Computed values

Co2CuAl3 in P4/mmm was studied in r²SCAN, where its Co 3d electron count per atom (filled states) equals 8.1, its cobalt 3d band centre (filled states only, Fermi level at zero) equals -2.05 eV, its Cu 3d electron count per atom (filled states) equals 9.7, its copper 3d band centre (filled states only, Fermi level at zero) equals -4.12 eV, its Al 3p electron count per atom (filled states) equals 2.4 and its aluminum 3p band centre (filled states only, Fermi level at zero) equals -4.47 eV. Within r²SCAN, Mg3Pd4As in R-3m is found to have a stiffness matrix element C11 of 173 GPa, a stiffness matrix element C12 of 90.2 GPa, a stiffness matrix element C13 of 75.6 GPa, a stiffness matrix element C33 of 197 GPa, a stiffness matrix element C44 of 21.4 GPa and a stiffness matrix element C14 of -17.6 GPa. TaAlB4 in Immm was studied in r²SCAN, where its electric field gradient Vzz at Al equals 1.42 ×10²¹ V/m², its EFG asymmetry parameter η at the Al site equals 0.63, its size of the Al NMR quadrupolar coupling CQ equals 5.04 MHz, its highest-frequency Al NQR line equals 1.42 MHz, its electric field gradient Vzz at B equals 0.84 ×10²¹ V/m² and its EFG asymmetry parameter η at the B site equals 0.34. MnAl5 in Pmma was studied in r²SCAN, where its relative change in magnetic moment per unit volumetric strain, (dM/M)/(dV/V) equals 1.79 and its inverse volume compressibility equals 83.9 GPa. KVS3 in P21/m was studied in r²SCAN+rVV10, where its size of the V NMR quadrupolar coupling CQ equals 1.73 MHz and its highest-frequency V NQR line equals 0.332 MHz. Within r²SCAN, PdAu2Al2 in Cmc21 is found to have a stiffness matrix element C11 of 226 GPa, a stiffness matrix element C12 of 104 GPa, a stiffness matrix element C13 of 137 GPa, a stiffness matrix element C22 of 195 GPa, a stiffness matrix element C23 of 95.6 GPa and a stiffness matrix element C33 of 159 GPa. Na3LiHf2O6 in C2/m was studied in HSE, where its computed direct gap Eg^dir equals 6.60 eV, its computed band gap with SOC equals 6.47 eV and its computed minimum direct band gap with spin-orbit coupling equals 6.58 eV. Within HSE06 with spin–orbit coupling, BaPdZrS3 in P21/m is found to have an electron band mass of 0.46 m0.